Within DFT-r2SCAN, orthorhombic ordered Ge0.25Si0.75(001) surface (Pmmn, orthorhombic) (H-terminated 5.5 Å slab) is found to have a valence band maximum below the vacuum level of 5.5 eV.

In incorporated on the Al sublattice (In_{Al}) in a sheet of Al2MgSe4 (site fraction 1/8) was studied in DFT-r2SCAN, where its valence band maximum below the vacuum level equals 5.3 eV.